orthorhombic Zn4NiSc in Pmma was studied in optB88-vdW, where its density of states N(E) averaged over approximately EF ± 0.4 eV equals 0.501 states/eV per atom.